First-principles data

We ran HSE06+D3 on YSeI [Pmmn, orthorhombic] and found that its theoretical least direct gap is 2.90 eV, its density is 4.96 g/cm³ and its energy above competing phases is 26 meV/atom.